At the r2SCAN level, a Zn atom (bonded to 4 O; 3.80 Å from the defect) at interstitial H (charge -1; as a hydroxyl; nearest metals In at 2.5 Å, In at 2.5 Å, In at 2.6 Å, Zn at 2.9 Å and Ga at 3.1 Å) in amorphous InGaZnO4 (a-InGaZnO4) (remark: not checked against measurements; a learned potential made the glass; metals trap two of the electrons, and in HSE06 such forms are almost never as stable as charge +1; includes a lasting rearrangement of the glass; without the cell's charged background, about 0.2 eV higher per unit of positive charge; with the core hole its sign may differ) shows an initial-state contribution to the Zn 1s binding energy shift from the average over Zn atoms in the defect-free film of -0.07 eV and an initial-state Zn 1s core-level shift (CLS) from the same atom's binding energy in the pristine structure of -0.03 eV.